Simulation summary

Co(CH3NC(CH3)NCH3)* → Co* + CH3NC(CH3)NCH3* on Co(0001), Me-amd: N,N'-dimethylacetamidinate by rev-vdW-DF2 (remark: the saddle has no imaginary mode on a rigid slab) -> Co-N separation at the saddle point for the dissociating bond 2.85 Å, net Bader charge of the adsorbate at the transition state -0.40 e, zero-point energy contribution to the forward activation barrier -0.02 eV